Computed values

- Al2O3 (amorphous, 7.2 surface OH per nm²), surface Al atom (bonded to 4 O, and to C of the adsorbate; 1.6 Å below the adsorbate-free surface's top heavy atom) beside adsorbed MgCp2 (with a ligand detached from its metal), 0.90 nm⁻² coverage: r2SCAN on r2SCAN+rVV10 geometries (remark: one small patch, and a learned potential made the glass; the surface is metastable, as it has a lower form; partly dissociated, with a bond stretched by over 18%; a bond of the surface opens) Bader charge of Al (ground state) 2.47 e, Bader charge of Al (with the core hole, counting its charge) 2.72 e